MACE-MPA-0+D3(BJ) (machine-learned potential) run on HfTiN2Br2 (space group P2/m) finished: enthalpy of formation = -1.76 eV per atom